DFT results

## CsRbAuCl (R3m), (11-20) surface, 9.6 Å film
GW (G0W0 from PBE) results
remark: doubtful
calculated smallest direct gap: 5.354 eV